DFT results

We ran DFT (r2SCAN) on substitutional Se on the P site (SeP) (site 1 of 6) in InAlP2 (No. 8) (substituted fraction x = 1/18) (remark: doubtful) and found that its ΔE_sub is 0.55 eV.